When Pt on the Au site (Pt_{Au}) (next to 5 Au, 4 Ca and 1 Sc) in CaScAu4 intermetallic (P4/mmm, no. 123) (substituted fraction x = 1/16) is calculated with PET-OMat-S (machine-learned potential), the substitution energy is 0.1 eV.

When Cd substituting for In (site 1 of 5) in In5GaPSb5 (Cm) (1 in 15) is calculated with r2SCAN+rVV10+SOC (remark: doubtful: it includes the strain energy of another functional's geometry), the substitution energy is 0.5 eV.

When Te on the Br site (Te_{Br}) (2-fold site) in InCdBr3 (indium cadmium bromide) (Pnma, no. 62) (substituted fraction x = 1/24) is calculated with r2SCAN meta-GGA, the substitution energy is 1.9 eV.

We ran GGA-PBEsol on Sb on the P site (Sb_{P}) in CsRbCd2P2 (cesium rubidium cadmium phosphide) (P-3m1, no. 164) (substituted fraction x = 1/8) and found that its substitution energy is 0.1 eV.

When Si substituting for C in Ti3CN2 (P21/m) (1 in 4) is calculated with r2SCAN+D3(BJ)-ATM+SOC, the substitution energy is 4.8 eV.

When Pb substituting for Ge in InGeO3 (P-31m) (1 in 6) is calculated with DFT-LDA (remark: doubtful: it includes the strain energy of another functional's geometry), the substitution energy is 2.2 eV.

We ran r2SCAN meta-GGA on Co on the Fe site (Co_{Fe}) in LiSr2Fe2N3 (lithium strontium iron nitride) (C2/c, no. 15) (substituted fraction x = 1/8) and found that its substitution energy is 0.4 eV.

We ran r2SCAN meta-GGA on Al on the Zn site (Al_{Zn}) in Pd7ZnSb2As2 (C2/m, no. 12) (substituted fraction x = 1/4) and found that its substitution energy is -1.3 eV.

When Cl on the O site (Cl_{O}) (next to 2 Y) in barium yttrium oxide (Cmcm, no. 63) (substituted fraction x = 1/16) is calculated with r2SCAN+D3(BJ)-ATM, the substitution energy is 3.3 eV.

We ran HSE06 hybrid DFT on Cr on the vanadium site (Cr_{V}) in V2W intermetallic (I4/mmm, no. 139) (substituted fraction x = 1/18) and found that its substitution energy is 1.0 eV.

When Si on the Bi site (Si_{Bi}) (9-fold site) in Ba10Bi4O3 (barium bismuth oxide) (I4/mmm, no. 139) (substituted fraction x = 1/8) is calculated with SevenNet-0 (machine-learned potential), the substitution energy is 1.7 eV.

When Sb substituting for B in cubic BAs (F-43m) (1 in 27) is calculated with r2SCAN+rVV10 (remark: doubtful: it includes the strain energy of another functional's geometry), the substitution energy is 5.8 eV.

We ran vdW-DF-cx on Hf substituting for Nb in VNb2TaC4 (P4/mmm) (1 in 8) (remark: doubtful: it includes the strain energy of another functional's geometry) and found that its substitution energy is -0.7 eV.

When Ti on the Zr site (Ti_{Zr}) in MgZrAu6 intermetallic (C2/m, no. 12) (substituted fraction x = 1/4) is calculated with HSE06 hybrid DFT, the substitution energy is 0.9 eV.

When F on the S site (F_{S}) (next to 1 Mo and 2 Nb) in NbMo2ReS8 (niobium molybdenum rhenium sulfide) (Pmm2, no. 25) (substituted fraction x = 1/16) is calculated with r2SCAN+D3(BJ), the substitution energy is -2.1 eV.

When P substituting for S (site 4 of 4) in Hf2SnS4Se2 (P3m1) (1 in 16) is calculated with SevenNet-l3i5 (machine-learned potential) (remark: doubtful: it includes the strain energy of another functional's geometry), the substitution energy is 2.1 eV.